Computed values

## SrCaCl₂Br₂ in No. 2
DFT-HSE06 results
remark: doubtful: it includes the strain energy of another functional's geometry
energy relative to the composition-weighted average of SrClBr and CaClBr in their P21/m forms: 3.696 meV atom⁻¹